Simulation summary

BaMg(CO3)2 (R-3c), O vacancy / HSE06 hybrid DFT / (2+/0) CTL above the VBM: 2.83 eV / (2+/0) CTL below the CBM: 3.45 eV / (0/-) CTL above the VBM: 5.41 eV / (0/-) CTL below the CBM: 0.87 eV / (-/2-) CTL above the VBM: 6.23 eV / (-/2-) CTL below the CBM: 0.05 eV
(001)-oriented AlFe2Ge surface (P4/mmm), outermost layer a half-occupied layer of AlGe, subsurface 2 Fe / r2SCAN meta-GGA / directionally averaged tensile surface stress: 1.8 N/m